Simulation summary

formula & space group & system & theory & remark & ω$_{max}$(Γ) [cm-1] \\
\hline
RuNiSi2 & P4/mmm & at 3 GPa & PET-OMat-S (machine-learned potential) & without LO-TO splitting & 444 \\
ordered Sc$_{0.5}$Al$_{0.5}$N & R$\bar{3}$m & +1% strain applied along the [11$\bar{2}$0] axis & PET-OMat-S (machine-learned potential) & without LO-TO splitting & 663 \\
MgCdZnO$_3$ & P3m1 & - & CHGNet 0.3.0 (machine-learned potential) & without LO-TO splitting & 503 \\
Li$_2$ScSbS$_4$ & C2/m & - & MACE-MPA-0 (machine-learned potential) & without LO-TO splitting & 302 \\